Crystal; Method; log10 of the time-to-failure (TTF) in h
copper alloyed with 0.11% zirconium and having 200 nm grains with Σ5(310) boundaries; PBE activation and segregation energies in a Korhonen-type stress, solute and void model; 6.40